rhombohedral Cd2InBiO6 in R3 was studied in DFT (LDA) (remark: doubtful: it includes the strain energy of another functional's geometry), where its ΔEf equals -1.44 eV per atom.
tetragonal CsBe4P2As in P4/mmm was studied in PBEsol+D3(BJ), where its ΔEf equals -0.33 eV per atom.
orthorhombic Ti2WSi6 in C222 was studied in DFT (LDA) (remark: doubtful: it includes the strain energy of another functional's geometry), where its ΔEf equals -0.61 eV per atom.
tetragonal AuCuSb2Se4 in I-4 was studied in r²SCAN+D3(BJ), where its ΔEf equals 0.05 eV per atom.
Within WC, tetragonal Rb5AuO2Te in P4/mmm (remark: doubtful: it includes the strain energy of another functional's geometry) is found to have a ΔEf of -1.02 eV per atom.
ZrPtSTeSe2 in Cm was studied in r²SCAN+D3(BJ), where its ΔEf equals -0.88 eV per atom.
Within r²SCAN-L, trigonal NbW3Ru2C3 in P3m1 (remark: doubtful: it includes the strain energy of another functional's geometry) is found to have a ΔEf of 0.10 eV per atom.
Within DFT-PBEsol, tetragonal Al4NP2Bi in P-4m2 is found to have a ΔEf of -0.33 eV per atom.
tetragonal MgPd2Cu in P4/mmm was studied in DFT (LDA) (remark: doubtful: it includes the strain energy of another functional's geometry), where its ΔEf equals -0.48 eV per atom.
Within MACE-MPA-0 (machine-learned potential), orthorhombic Sn2Si in Imma is found to have a ΔEf of 0.09 eV per atom.
Within DFT-r2SCAN, Cs6AgAu3I2 in I4mm is found to have a ΔEf of -0.79 eV per atom.
Within DFT (LDA), tetragonal TiCoAl5 in P4/mmm is found to have a ΔEf of -0.47 eV per atom.